Relaxed structures from a DFT study of interstitial H near the interface of SiO2 on Ge(001)

They can include metastable forms and reference structures, such as a clean host or a free molecule. Learned potentials proposed many of the starting structures, and made any amorphous part.

A periodic cell (Ge192H9O142Si60, charge -1), relaxed in HSE06:
403
Lattice="11.3532 11.3532 0 -11.3532 11.3532 0 -0.0758 -0.4005 28.642" pbc="T T T"
O -0.008 5.691 0.367
O -5.716 11.207 0.374
O 5.639 11.206 0.364
O -0.028 17.051 0.375
Ge -1.515 10.108 0.641
Ge 9.84 10.108 0.636
Ge -4.419 6.867 0.803
Ge -4.429 18.216 0.792
Ge -1.067 4.376 0.886
Ge -1.077 15.726 0.888
Ge 3.657 3.686 1.047
Ge 4.51 10.032 1.032
Ge -4.662 12.456 1.046
Ge 6.694 12.454 1.038
Ge 3.657 15.031 1.044
Ge 1.144 6.784 1.136
Ge -6.842 10.037 1.054
Ge -9.352 13.201 1.095
Ge 2 13.19 1.099
Ge 1.139 18.139 1.132
Ge -2.932 16.817 2.144
Ge -2.911 5.466 2.151
Ge -0.181 8.568 2.157
Ge -0.187 19.923 2.151
Ge 0.057 2.729 2.303
Ge -5.702 8.326 2.33
Ge 5.651 8.328 2.318
Ge -2.908 11.266 2.275
Ge 2.852 11.267 2.348
Ge 8.442 11.26 2.271
Ge 0.06 14.087 2.302
Ge 2.722 5.463 2.426
Ge -8.506 11.291 2.36
Ge -5.891 14.073 2.372
Ge 5.467 14.067 2.364
Ge 2.721 16.814 2.415
Ge -1.545 7.023 3.584
Ge 1.325 9.837 3.644
Ge 7.032 15.465 3.645
Ge -1.562 18.372 3.557
Ge 1.324 21.197 3.634
Ge 4.19 6.94 3.718
Ge -4.255 9.77 3.721
Ge 7.097 9.764 3.719
Ge -1.457 12.681 3.661
Ge 9.891 12.675 3.658
Ge -4.326 15.462 3.657
Ge 4.184 18.288 3.721
Ge 1.324 4.117 3.879
Ge -7.137 12.615 3.879
Ge 4.217 12.593 3.854
Ge 1.327 15.476 3.879
Ge -0.138 5.621 5.111
Ge -2.877 8.361 5.149
Ge 2.739 8.396 5.083
Ge 11.293 11.245 5.104
Ge -0.052 11.251 5.11
Ge -2.894 14.075 5.103
Ge 8.451 14.069 5.095
Ge -5.716 16.888 5.119
Ge 5.664 16.898 5.11
Ge -0.149 16.997 5.082
Ge -2.874 19.707 5.137
Ge 2.749 19.778 5.073
Ge -5.686 11.175 5.182
Ge 5.668 11.174 5.17
Ge -8.581 14.045 5.241
Ge 2.792 14.032 5.212
Ge -1.523 4.172 6.528
Ge 1.328 6.991 6.539
Ge -7.158 9.771 6.549
Ge -1.46 9.808 6.533
Ge 4.175 9.783 6.535
Ge 4.284 15.447 6.525
Ge -1.501 15.527 6.525
Ge -4.316 18.31 6.546
Ge 1.284 18.416 6.489
Ge -1.466 21.159 6.534
Ge 1.333 1.273 6.589
Ge -4.329 6.98 6.559
Ge -4.278 12.633 6.554
Ge 1.338 12.646 6.584
Ge 7.068 12.634 6.555
Ge -7.131 15.484 6.576
H 1.473 15.612 6.681
Ge 2.431 16.585 7.625
Ge -0.089 2.741 7.939
Ge 5.597 8.365 7.943
Ge -2.93 5.551 7.984
Ge 2.767 5.557 7.952
Ge -5.811 8.31 7.996
Ge -0.066 8.402 7.991
Ge -8.59 11.194 7.97
Ge -2.9 11.191 7.973
Ge 2.759 11.208 7.967
Ge 8.469 11.213 7.96
Ge -5.717 14.047 7.982
Ge -0.093 14.088 7.96
Ge 5.653 14.053 7.99
Ge -2.913 16.899 7.982
Ge -0.065 19.779 8.002
Ge 4.028 18.154 9.228
Ge -4.368 9.766 9.342
Ge -1.496 12.645 9.344
Ge 1.353 4.125 9.375
Ge -1.502 6.969 9.401
Ge 4.191 6.962 9.375
Ge 1.348 9.819 9.415
Ge 7.011 9.794 9.355
Ge -7.161 12.615 9.378
Ge 4.185 12.632 9.377
Ge 9.873 12.662 9.355
Ge -4.312 15.474 9.407
Ge 7.028 15.495 9.428
Ge -1.486 18.318 9.403
Ge 1.369 21.16 9.437
Ge 1.309 15.439 9.461
Ge -8.508 8.346 10.748
Ge -0.074 -0.08 10.796
Ge 2.769 2.682 10.796
Ge -0.06 5.542 10.803
Ge 5.601 5.538 10.803
Ge -2.95 8.397 10.803
Ge 2.789 8.39 10.79
Ge 8.419 8.398 10.799
Ge -5.752 11.183 10.8
Ge 5.599 11.202 10.795
Ge -0.087 11.274 10.799
Ge -2.891 14.031 10.798
Ge 2.779 14.035 10.836
Ge 8.46 14.044 10.794
Ge -0.061 16.908 10.847
Ge 5.556 16.943 10.764
Ge -1.461 4.08 12.213
Ge 4.202 4.089 12.205
Ge -4.374 6.968 12.222
Ge 1.377 6.982 12.186
Ge 6.993 6.982 12.231
Ge -7.184 9.783 12.237
Ge 4.181 9.798 12.244
Ge -1.546 9.875 12.18
Ge 9.813 9.883 12.18
Ge -4.315 12.599 12.189
Ge 7.042 12.607 12.191
Ge -1.471 15.433 12.223
Ge 4.228 15.461 12.205
Ge 1.398 18.363 12.185
Ge 1.348 1.292 12.262
Ge 1.345 12.635 12.27
Ge -0.069 8.484 13.497
Ge -0.061 19.845 13.496
Ge -2.92 5.508 13.553
Ge 2.791 5.527 13.585
Ge -5.717 13.99 13.606
Ge 5.642 13.999 13.609
Ge -2.925 16.858 13.565
Ge 2.792 16.882 13.581
Ge -0.071 2.685 13.713
Ge -5.79 8.38 13.694
Ge 5.564 8.383 13.699
Ge -8.609 11.187 13.681
Ge -2.959 11.228 13.706
Ge 2.738 11.182 13.689
Ge 8.395 11.231 13.703
Ge -0.074 14.037 13.718
Ge -1.439 6.976 14.806
Ge -1.436 18.335 14.801
Ge -4.277 4.065 14.997
Ge -7.181 12.623 15.049
Ge 4.174 12.623 15.043
Ge -4.289 15.415 14.997
Ge 1.324 4.214 15.063
Ge 4.127 6.948 15.094
Ge 1.328 9.745 15.11
Ge -4.39 9.781 15.143
Ge 6.966 9.788 15.144
Ge 1.326 15.571 15.059
Ge 4.128 18.3 15.093
Ge 1.33 21.109 15.108
Ge -1.51 1.266 15.157
Ge -1.514 12.617 15.161
Ge 0.364 6.174 16.207
Ge 0.367 17.53 16.204
Ge 3.033 3.009 16.307
Ge 5.47 5.302 16.334
Ge 2.227 7.845 16.348
Ge -2.663 8.452 16.264
Ge 3.033 14.363 16.302
Ge 5.475 16.656 16.332
Ge 2.229 19.205 16.343
Ge -2.661 19.809 16.26
Ge -2.561 3.063 16.419
Ge -2.568 14.416 16.419
Ge -0.355 10.898 16.512
Ge 11.002 10.901 16.512
Ge -5.818 11.247 16.539
Ge 5.531 11.251 16.54
H -1.468 4.126 16.567
H -1.482 15.487 16.56
O -1.446 20.922 16.848
O 4.212 4.193 16.89
O -1.444 9.562 16.851
O 4.227 15.533 16.882
O -4.722 12.351 17.377
O 6.625 12.356 17.379
O -3.1 18.982 17.747
O 2.429 2.347 17.845
O -4.932 5.694 17.792
O -0.49 6.042 17.769
O -3.099 7.625 17.752
H 2.525 8.177 17.809
O 4.603 10.449 17.844
O -6.749 10.45 17.845
O 2.429 13.701 17.84
O -4.93 17.048 17.787
O -0.486 17.398 17.767
H 2.52 19.535 17.806
O -2.98 2.722 18.114
O -5.646 8.113 18.141
O 5.705 8.111 18.138
O -2.99 14.085 18.114
O -0.065 -0.018 18.215
O -0.065 11.332 18.214
Si -4.43 7.081 18.456
Si 6.923 7.082 18.451
Si -4.306 13.299 18.618
Si 7.052 13.299 18.619
O 1.261 4.51 18.765
O 1.27 15.869 18.763
Si -6.181 9.402 18.944
Si 5.172 9.4 18.943
O -5.476 14.325 19.005
O 5.894 14.335 19.012
Si 2.224 3.281 19.14
Si 2.228 14.635 19.136
Si 0.146 5.592 19.177
Si 0.15 16.947 19.175
O -2.397 10.582 19.359
O 8.958 10.578 19.358
Si -0.795 10.742 19.537
Si 10.559 10.744 19.537
O 3.576 3.951 19.674
O 3.583 15.301 19.668
O -4.947 10.019 19.756
O 6.407 10.015 19.754
O 0.818 6.882 19.89
O -0.277 9.263 19.914
O 0.817 18.236 19.892
O -0.272 20.619 19.916
O -7.293 8.9 19.985
O 4.06 8.9 19.985
O -4.048 12.465 19.969
O 7.307 12.461 19.968
O -0.957 4.919 20.126
O -4.093 7.015 20.059
O -0.952 16.267 20.121
O -4.091 18.368 20.053
Si -3.711 10.914 20.221
Si 7.643 10.909 20.22
Si -6.275 15.092 20.153
Si 5.083 15.094 20.155
O 1.633 2.413 20.368
O 1.636 13.769 20.364
O -5.732 16.553 20.483
O 5.617 16.556 20.494
O -0.499 0.395 20.768
Si 0.51 8.191 20.785
O -0.496 11.745 20.768
Si 0.512 19.546 20.788
O -1.793 2.644 21.229
Si -4.46 5.884 21.166
O -1.792 13.994 21.226
Si -4.457 17.235 21.158
Si -1.768 4.255 21.341
O -3.269 4.812 21.299
O 1.872 8.884 21.32
Si -1.765 15.606 21.336
O -3.266 16.164 21.291
O 1.874 20.238 21.323
Si -7.941 8.408 21.37
Si 3.41 8.408 21.369
O 3.384 6.785 21.497
O 3.386 18.138 21.5
O -6.25 14.32 21.575
O 5.104 14.319 21.576
O 7.874 10.647 21.788
O -3.48 10.652 21.789
Si -0.902 1.463 21.898
Si 1.63 2.91 21.911
O 1.694 4.555 21.854
Si -0.9 12.814 21.898
Si 1.632 14.264 21.908
O 1.698 15.909 21.852
O -0.274 7.679 22.113
O -0.272 19.035 22.117
Si 2.685 5.699 22.486
Si 2.686 17.052 22.487
O 0.371 2.18 22.58
O -7.153 9.093 22.605
O 4.195 9.093 22.606
O 0.373 13.534 22.577
O -1.036 4.621 22.741
O -4.856 6.396 22.661
O 6.498 6.395 22.65
O -1.034 15.973 22.737
O -8.468 13.792 22.792
O 2.886 13.791 22.791
Si -7.095 14.63 22.921
Si 4.258 14.629 22.921
O -1.673 12.036 23.087
O 9.677 12.036 23.086
O 3.885 4.84 23.163
Si -3.159 11.425 23.169
Si 8.193 11.422 23.166
O 3.886 16.192 23.165
O -4.166 12.664 23.397
O 7.182 12.659 23.392
O 1.782 6.582 23.497
O 1.782 17.933 23.499
Si 0.382 7.41 23.574
O -6.482 11.513 23.556
O 4.865 11.51 23.562
Si 0.384 18.762 23.578
Si -6.995 10.027 23.916
Si 4.357 10.023 23.919
O -3.01 16.731 24.147
Si -1.428 5.166 24.203
O -3.009 5.381 24.157
Si -4.289 6.333 24.186
O 0.638 8.852 24.238
Si -5.543 12.638 24.23
Si 5.808 12.635 24.23
O -6.239 14.086 24.152
O 5.113 14.084 24.153
Si -1.429 16.516 24.199
Si -4.288 17.685 24.176
O 0.639 20.201 24.248
O -3.376 10.375 24.371
O 7.979 10.374 24.37
O -0.648 6.553 24.466
O -0.648 17.903 24.465
O -3.83 7.821 24.567
O 7.527 7.819 24.558
O -8.441 10.209 24.591
O 2.915 10.199 24.605
O -5.859 9.415 24.903
O 5.497 9.409 24.9
Si -4.261 9.262 25.133
Si 7.095 9.257 25.129
Si -9.708 9.521 25.301
Si 1.64 9.514 25.301
O -1.124 4.145 25.421
O -5.215 5.728 25.391
O -1.131 15.495 25.417
O -5.22 17.081 25.376
O -5.254 12.368 25.803
O 6.105 12.367 25.801
O -3.054 13.799 26.071
O 8.307 13.8 26.067
O 2.215 8.33 26.24
O -10.542 10.595 26.184
O 0.807 10.587 26.186
O 2.237 19.702 26.242
Si -2.145 3.69 26.595
H -1.732 7.921 26.628
Si -2.152 15.044 26.592
H -1.731 19.262 26.631
O -3.849 9.313 26.703
O 7.507 9.305 26.699
Si -4.812 4.978 26.793
Si -4.475 13.415 26.763
Si 6.888 13.411 26.761
O -5.342 14.799 26.84
O 6.021 14.794 26.845
Si -4.819 16.336 26.781
O -3.183 4.913 26.937
O -3.191 16.269 26.928
Si -2.711 8.52 27.559
Si 8.644 8.514 27.558
Si 2.444 8.354 27.831
Si -10.541 10.872 27.785
Si 0.813 10.863 27.787
Si 2.443 19.715 27.837
O -1.409 3.238 27.946
O -1.416 14.596 27.944
O -5.409 5.744 28.094
O 5.934 5.758 28.074
O -9.693 12.215 28.065
O 1.665 12.204 28.066
O -7.408 8.781 28.224
O 3.949 8.788 28.194
O -4.158 12.826 28.213
O 7.213 12.813 28.205
H 3.927 14.978 28.245
H 3.932 3.645 28.253
O 2.057 6.918 28.413
O 2.031 18.276 28.395
O -9.879 9.529 28.457
O 1.471 9.516 28.456
O -0.608 11.016 28.53
O 10.741 11.02 28.524
O -3.326 7.44 28.566
O -3.328 18.795 28.571
